DFT results

Crystal	System	Method	Valence band maximum below the vacuum level [eV]
(11-20) hexagonal perovskite barium nickelate surface	5.6 Å thick layer	optB88-vdW	4.3